Simulation summary

AuCs2F4 in No. 139, biaxially strained by +1.2% in the (001) plane by DFT-PBEsol → lattice strain Δd/d0 of the (001) planes -0.802 %